DFT results

crystal	space group	theory	remark	result
Mg2Ge2P3Sb	C2	MS1	-	reciprocal of the direction-averaged inverse hole effective mass 0.278 m₀
monoclinic Ca₂SnSeS₂	C2	GGA-PBEsol	-	reciprocal of the direction-averaged inverse hole effective mass 0.259 m₀; Voigt–Reuss–Hill shear modulus 33.02 GPa; E_Hill 83.28 GPa; ω_max(Γ) of the simulation cell 236.6 cm-1; enthalpy of mixing ΔH_mix from the Immm end members Ca₂SnS₃ and Ca₂SnSe₃ 7.500 meV per atom; Poisson's ratio from the Hill-averaged bulk and shear moduli 0.261
Ag2CdSiSTe3	Cm	TM	-	reciprocal of the direction-averaged inverse hole effective mass 0.558 m₀
ZnHfS3	R-3c	DFT-LDA	-	reciprocal of the direction-averaged inverse hole effective mass 0.321 m₀; Voigt–Reuss–Hill shear modulus 36.55 GPa; E_Hill 98.56 GPa; ω_max(Γ) of the simulation cell 416.1 cm-1; Poisson's ratio from the Hill-averaged bulk and shear moduli 0.348; longitudinal sound speed in the polycrystalline material 5.227 km/s
orthorhombic Cd₂HgZnSe₃S	Pmm2	r²SCAN	doubtful	reciprocal of the direction-averaged inverse hole effective mass 0.217 m₀
tetragonal Zn₃TeN₄	I4̄2m	GGA-PBEsol	-	reciprocal of the direction-averaged inverse hole effective mass 0.144 m₀; Voigt–Reuss–Hill shear modulus 67.83 GPa; E_Hill 176.6 GPa; C11 198.7 GPa; C12 123.0 GPa
monoclinic CsKPdI₃Cl	Pm	HISS	-	reciprocal of the direction-averaged inverse hole effective mass 0.942 m₀; Voigt–Reuss–Hill shear modulus 4.76 GPa; E_Hill 12.13 GPa; ω_max(Γ) of the simulation cell 277.4 cm-1; enthalpy of mixing ΔH_mix from the Pmmm end members CsKPdCl₄ and CsKPdI₄ 6.307 meV per atom; Poisson's ratio from the Hill-averaged bulk and shear moduli 0.274
monoclinic HgAl₂Se₂Te₂	C2	r²SCAN	-	reciprocal of the direction-averaged inverse hole effective mass 0.366 m₀